According to r2SCAN+rVV10, P1 S1 Se2 Tl1 [Immm] has an atomic volume of 26.3 Å^3/atom.
At the r2SCAN+U shifted to the HSE06 gap level, Co3 Ni1 O8 Pb1 [C2/m] shows a calculated E<sub>onset</sub> − E<sub>g</sub> of 0.72 eV, an energy at which direct absorption first reaches 10 per micrometre of 2.18 eV, a direct absorption coefficient at 589 nm of 4.6 per μm and a maximum theoretical PV efficiency for a 0.5-micrometer-thick absorber (direct absorption only) of 17.7 %.
According to HSE06 hybrid DFT, Cu13 Mn1 S16 Sn3 [P-43n] has a calculated VBM–CBM gap of 0.00 eV.
At the HSE06 hybrid DFT level, CdZrWO6 [P42nm] shows a calculated VBM–CBM gap of 3.76 eV.
At the r2SCAN meta-GGA level, Ca1 Ga1 La1 Mg1 [F-43m] shows an elastic shear modulus of 26.1 GPa, a modulus of elasticity in tension of 64.2 GPa, a Poisson's ratio (μ) of 0.23, a ρ of 4.07 g/cm3, a modulus of hydrostatic compression of 39.8 GPa and an elastic anisotropy (universal index) of 0.93.
According to r2SCAN meta-GGA, Ag3Au4In2 [C2/m] has an interband ε<sub>2</sub> averaged over 800–2500 nm of 23.
As measured, CuTe (Pmmn) has a density of 7.09 g/cm³ (orthorhombic, 298 K). At the r2SCAN+rVV10 level, vulcanite CuTe [Pmmn] shows an elastic shear modulus of 16.1 GPa, a modulus of elasticity in tension of 40.8 GPa, a Poisson's ratio (μ) of 0.27, a ρ of 6.99 g/cm3, a modulus of hydrostatic compression of 25.2 GPa and an elastic anisotropy (universal index) of 1.1.
At the r2SCAN meta-GGA level, Mo1 Zn5 [Cmmm] shows an elastic modulus c<sub>11</sub> of 204 GPa, an elastic modulus c<sub>12</sub> of 105 GPa, an elastic modulus c<sub>13</sub> of 85.1 GPa, an elastic modulus c<sub>22</sub> of 173 GPa, an elastic modulus c<sub>23</sub> of 101 GPa and an elastic modulus c<sub>33</sub> of 212 GPa.